Computed values

[DFT-LDA] Ba₂TiMnSe₆, (101̄0)-oriented film, approx. thickness 12 Å, Te instead of the outermost Se (remark: doubtful): workfunction = 4.3 eV
[vdW-DF-cx] IrP2 [P21/c], Ni substituting for Ir, 1 in 12 (remark: doubtful: it includes the strain energy of another functional's geometry): substitution energy E_sub = 1.6 eV
[HSE06 hybrid DFT] zinc-blende cadmium telluride [F4̄3m, cubic], Nb atom occupying a Cd lattice site, dopant: Nb, 12.5% (remark: doubtful): computed largest eigenvalue gap in the neighborhood of the Fermi level = 0.781 eV; vs observed: undoped CdTe (cubic, F-43m): band gap 1.45 eV
[DFT (PBEsol)] orthorhombic FeCo₅Al₆ [Cmmm, orthorhombic] (remark: without LO-TO splitting): highest-frequency Γ mode without LO–TO splitting = 426 cm-1
[r2SCAN meta-GGA] tetragonal Au₄In(100) surface [I4/m, tetragonal], 6.6 Å thin film: E_surf = 0.9 J/m²
[DFT (PBEsol)] tetragonal Ba₄Mg₅Y(110) surface [P4/mmm, tetragonal], 11.6 Å thin film: DOS within ~0.2 eV of EF = 1.158 states/eV per atom
[HSE06 hybrid DFT] tetragonal Ba₂AgZn₄Al₃ [P4̄m2, tetragonal], Li atom occupying an Ag lattice site, 1 of 4 replaced: DOS within ~0.4 eV of EF = 0.422 states/eV per atom
[DFT (PBEsol)] orthorhombic Co₂FeNi [Pmm2, orthorhombic]: net magnetic moment μ = 1.5 μB/atom
[N12] rhombohedral Sr₂LaRh(112̄0) surface [R3m, rhombohedral], 4.1 Å thin film (remark: doubtful: the cells may differ in a second way, such as a distortion that only some of them made, so their differences needn't come from the stated change): DOS within ~0.2 eV of EF = 1.246 states/eV per atom
[GFN1-xTB (tight binding)] monoclinic ordered Al₀.₄Ga₀.₆P₀.₄As₀.₆ [Cm, monoclinic]: enthalpy of mixing ΔH_mix from the Imm2 end members Al₅P₂As₃ and Ga₅P₂As₃ = -34.05 meV per atom
[HSE12] hexagonal dipotassium ditelluride (KTe) [P6₃/mmc, hexagonal], (112̄0) facet, 11.1 Å thin film: E_vac − E_CBM = 2.4 eV
[DFT (PBEsol)] Co3Pt2Ni3 [Pmmm]: DOS within ~0.4 eV of EF = 1.254 states/eV per atom, electron spin polarization in an energy window around EF = -60.34 %, maximum local spin moment = 1.807 μ_B